Calculated properties

We ran RPA@PBEsol on r²SCAN+rVV10 geometries on a parallel bilayer of PtS2 on H-MoTe2 midway between AbA BcA and AbA CaB stacking (sites lettered from the bottom, anions in capitals, strained to a common lattice) (remark: not checked against measurements; sensitive to the layer spacing, which this method didn't relax) and found that its E − E(AbA BcA) is 27.91 meV per unit cell.